{"compound": "ZnSnP2(100) [I-42d] on top of InGaAs2(001) [P-4m2] [zincblende (100)]", "method": "HSE06", "remark": "not checked against measurements", "valence band step from InGaAs2 to ZnSnP2 [eV]": -0.29, "conduction band step from InGaAs2 to ZnSnP2 [eV]": 0.85}
{"compound": "HfSe2(0001) [P-3m1] on top of SrGeTeO6(0001) [P312]", "method": "r²SCAN+rVV10 with HSE06 band edges", "valence band step from SrGeTeO6 to HfSe2 [eV]": 0.30, "conduction band step from SrGeTeO6 to HfSe2 [eV]": -3.95}
{"compound": "Mo2N(100) [I41/amd]/Ti2O3(0001) [R-3c] interface", "method": "r²SCAN+rVV10", "work of separation [J m⁻²]": 2.14, "shortest distance across the interface [Å]": 2.02, "CPD [eV]": 0.56}
{"compound": "NiGe/4H-SiC(000-1) interface", "method": "r²SCAN with HSE06 band edges", "remark": "this method failed its lab check", "Schottky barrier height for electrons [eV]": 1.27, "Schottky barrier height for holes [eV]": 1.87}
{"compound": "LaScO3/Ba0.5Pb0.5Sn0.5Ti0.5O3 on NdScO3(001)", "method": "a dielectric-dependent hybrid+SOC", "remark": "this method failed a lab check: barrier for electrons", "conduction band step from LaScO3 to Ba0.5Pb0.5Sn0.5Ti0.5O3 [eV]": -1.811}
{"compound": "CuZn(110) on a Ti-terminated CaTiO3(010) substrate", "method": "r²SCAN+rVV10", "remark": "this method failed a lab check: a work of adhesion's change between two substrates", "work of separation [J m⁻²]": 0.91, "work of adhesion (capped at twice the metal surface energy) [J m⁻²]": 0.91, "equilibrium contact angle [deg]": 116}
{"compound": "In0.125Al0.625Ga0.25N/GaN heterojunction on GaN(10−10)", "method": "HSE06+SOC", "conduction band step from In0.125Al0.625Ga0.25N to GaN [eV]": -0.277, "theoretical energy gap of In0.125Al0.625Ga0.25N [eV]": 3.741, "theoretical energy gap of GaN [eV]": 3.222}
{"compound": "Si3Ge(110) [P-4m2] [diamond structure (100)]/KZnF3(100) [Pm-3m] interface", "method": "r²SCAN+rVV10", "work of separation [J m⁻²]": 1.13, "shortest distance across the interface [Å]": 1.67, "interfacial dipole energy [eV]": -0.31}
{"compound": "TiIr/AlN(10-10) interface", "method": "r²SCAN with HSE06 band edges", "remark": "this method failed its lab check", "Schottky barrier height for electrons [eV]": 2.58, "Schottky barrier height for holes [eV]": 3.03}
{"compound": "1L SnSe2/HfN(100) interface", "method": "r²SCAN+rVV10", "remark": "the sheet didn't stay whole", "rigid work of separation [J m⁻²]": 2.939, "height of the monolayer above the substrate surface [Å]": 2.573, "contact work function [eV]": 2.280, "VL shift on addition of the two-dimensional layer [eV]": 2.770}
{"compound": "I-42m Ag2ZnSnS4(001) on Amm2 KNbO3(100)", "method": "r²SCAN+rVV10 with HSE06 band edges", "valence band step from KNbO3 to Ag2ZnSnS4 [eV]": 2.08, "conduction band step from KNbO3 to Ag2ZnSnS4 [eV]": 0.11}
{"compound": "film of Mg0.6Sr0.4O on 4H-SiC", "method": "r²SCAN with hybrid band edges", "remark": "a learned potential made the glass", "valence band step from Mg0.6Sr0.4O to 4H-SiC [eV]": 2.009}
{"compound": "Pb(111) on a MoSi2(001) substrate", "method": "r²SCAN+rVV10", "work of separation [J m⁻²]": 1.45, "work of adhesion (capped at twice the metal surface energy) [J m⁻²]": 0.93, "equilibrium contact angle [deg]": 0, "interfacial spacing d [Å]": 2.25}
{"compound": "ZrC/N-terminated diamond(001) interface", "method": "r²SCAN with HSE06 band edges", "remark": "this method failed its lab check", "Schottky barrier height for electrons [eV]": 3.30, "Schottky barrier height for holes [eV]": 2.00}
{"compound": "film of Hf0.8Nb0.2O1.8N0.2 on 4H-SiC", "method": "r²SCAN with hybrid band edges", "remark": "a learned potential made the glass; this method failed a lab check: barrier for electrons", "conduction band step from 4H-SiC to Hf0.8Nb0.2O1.8N0.2 [eV]": 0.105}
{"compound": "1L BiOI/ZrSiSe interface", "method": "r²SCAN+rVV10", "rigid work of separation [J m⁻²]": 0.232, "height of the monolayer above the substrate surface [Å]": 3.608, "contact work function [eV]": 4.901, "VL shift on addition of the two-dimensional layer [eV]": -0.033}
{"compound": "FeNi3(110) [Pm-3m]/AgSbF6(110) [Ia-3] interface", "method": "r²SCAN+rVV10", "shortest distance across the interface [Å]": 1.84, "interfacial dipole energy [eV]": -3.10}
{"compound": "crystalline TaZrN2/ZrO2, with 7 interfacial O atoms per nm²", "method": "r2SCAN", "remark": "a learned potential made the glass; this method failed its lab check", "effective work function of the metal on the dielectric [eV]": 4.291}
{"compound": "Pnma Ni2Ge(101) on Fm-3m PbSe(111)", "method": "r²SCAN+rVV10", "remark": "this method failed a lab check: work of separation", "work of separation [J m⁻²]": 1.04}
{"compound": "crystalline Ta3MoN4 on amorphous Al2O3 with 4.5 O/nm² between them", "method": "r2SCAN", "remark": "a learned potential made the glass; this method failed its lab check", "effective work function of the metal on the dielectric [eV]": 5.074}
{"compound": "GdTaO4(001) [P2/c] on top of SnO(001) [P4/nmm]", "method": "r²SCAN+rVV10 with HSE06 band edges", "remark": "4f levels left out", "valence band step from SnO to GdTaO4 [eV]": -3.65, "conduction band step from SnO to GdTaO4 [eV]": 1.71}
{"compound": "Si→Se substitution at the TiSi(010)/Si(110) junction interface", "system": "sheet concentration of 1.59×10¹⁴ atoms/cm²", "method": "r2SCAN", "remark": "the contact is strongly strained; an idealized interface; this method failed its lab check", "segregation energy from bulk Si [eV]": -2.30, "interface segregation energy with respect to a bulk-like site in TiSi [eV]": -1.64, "partition energy in TiSi relative to Si [eV]": -0.66}
{"compound": "TaB/Si(001) interface", "method": "r²SCAN with HSE06 band edges", "remark": "this method failed its lab check", "Schottky barrier height for electrons [eV]": 0.52, "Schottky barrier height for holes [eV]": 0.60}
{"compound": "Al0.4375Ga0.5625As0.4375Sb0.5625/AlAs0.8125Sb0.1875 heterojunction on InP(001)", "method": "HSE06+SOC", "conduction band step from Al0.4375Ga0.5625As0.4375Sb0.5625 to AlAs0.8125Sb0.1875 [eV]": -0.315, "valence band step from AlAs0.8125Sb0.1875 to Al0.4375Ga0.5625As0.4375Sb0.5625 [eV]": 0.522, "theoretical energy gap of Al0.4375Ga0.5625As0.4375Sb0.5625 [eV]": 1.284, "theoretical energy gap of AlAs0.8125Sb0.1875 [eV]": 1.491}